DFT results

r2SCAN molecular dynamics gives the recoil ejection of O from the surface of hydroxylated (-111) surface of monoclinic HfO₂, with 2.3 terminal and 2.3 bridging OH per nm² (O atom 1.75 Å below the topmost atom, with 3 O-Hf bonds to the surface, 10.97 eV recoil along the outward surface normal, 1.31 nm² cell, 0 K, single trajectory) a pull-back force on O at 54.88 fs of 0.51 eV/Å and a pull-back force on O at 66.88 fs of 0.24 eV/Å.